Calculated properties

According to PET-OMat-S (machine-learned potential), rhombohedral CdCu3O4 (R3m) has an atomic volume of 12.8 Å^3/atom.
At the r²SCAN level, Ta4Rh3Au5 (Cm) shows a D_calc of 16.99 g/cm3, an avg. NN distance rNN of 2.706 Å, a unit-cell edge length a of 7.679 Å, a unit-cell parameter b of 8.249 Å, a c-axis length of 6.514 Å and a cell angle beta (conventional cell) of 107.1 degrees.
According to LDA, tetragonal Y6Pd2Li3Ag (I4mm) (remark: doubtful: it includes the strain energy of another functional's geometry) has an E_form of -0.28 eV per atom.
At the r²SCAN level, orthorhombic CuAlSSe (I2_12_12_1) shows a minimum optical phonon frequency ω_min at the Γ point (imaginary modes negative) of 66.45 cm⁻¹, a direction-averaged lattice contribution to the thermal conductivity at room temperature of 5.572 W/m·K and a lattice thermal conductivity (κxx + κyy + κzz)/3 at room temperature with one isotope per element of 5.612 W/m·K.
According to PBEsol, TaNb3Cr8 (P-4m2) has a B0 of 250 GPa.
At the MACE-MPA-0 (machine-learned potential) level, rhombohedral Ta2V3Ge (R-3m) shows a minimum optical phonon frequency ω_min at the Γ point (imaginary modes negative) of 106.8 cm⁻¹.
According to PBEsol, tetragonal NbFe4 (I4/mmm) has a minimum optical phonon frequency ω_min at the Γ point (imaginary modes negative) of 140.2 cm⁻¹.
According to PBEsol, cubic Ca2PtPd (Fm-3m) has an atomic volume of 20.4 Å^3/atom.